* bare iridium (111) substrate, band of the skeletal bend at CH bonded to two C and Ir (the 2nd highest in wavenumber of 3 such; 2 modes per cell) at the reacting site before the step C5H5* + H* → CpH (earlier: CpH dissociates at a bond to H), computational cell 1.0 nm² in area: r2SCAN+rVV10 (remark: such values missed their lab check in r2SCAN+rVV10) lower end of the band's harmonic frequency range 604 cm⁻¹, harmonic wavenumber of the highest mode in the band 638 cm⁻¹
* OH-terminated monoclinic ZrO2(001) (7.5 bridging OH nm⁻²), band of the symmetric C-H stretch of CH3 bonded to Si (3 modes per cell) at the reacting site after the step O-H* + SiMe3(NMe2) → O-SiMe3* + HNMe2, computational cell 1.1 nm² in area: r2SCAN+rVV10 (remark: such values missed their lab check in r2SCAN+rVV10; the product may have lower forms) lower end of the band's harmonic frequency range 3001 cm⁻¹, harmonic wavenumber of the highest mode in the band 3007 cm⁻¹
* a-SiO2 with 4.1 surface OH sites per nm², band of the antisymmetric N-C stretch of CH2 bonded to C and N (mixed with the skeletal bend at CH2 bonded to two C; 2 modes per cell) at the reacting site after the step O-H* + SiMe3(NC4H8) → O-SiMe2(NC4H8)* + CH4, computational cell 1.5 nm² in area: r2SCAN+rVV10 (remark: such values missed their lab check in r2SCAN+rVV10; one small patch, and a learned potential made the glass; the product may have lower forms) lower end of the band's harmonic frequency range 1052 cm⁻¹, harmonic wavenumber of the highest mode in the band 1062 cm⁻¹
* surface-hydroxylated α-Al2O3(0001) with bridge-bonded OH at an areal density of 15.3 nm⁻², band of the antisymmetric C-H stretch of CH3 bonded to C (mixed with the C-H stretch of CH2 bonded to two C; 2 modes per cell) at the reacting site after the step O-H* + Si(nPr)Cl3 → O-Si(nPr)Cl2* + HCl, computational cell 1.4 nm² in area: r2SCAN+rVV10 (remark: such values missed their lab check in r2SCAN+rVV10; the product may have lower forms) lower end of the band's harmonic frequency range 3055 cm⁻¹, harmonic wavenumber of the highest mode in the band 3063 cm⁻¹, harmonic wavenumber for polarization perpendicular to the surface 3055 cm⁻¹, harmonic vibrational frequency (E ∥ surface) 3063 cm⁻¹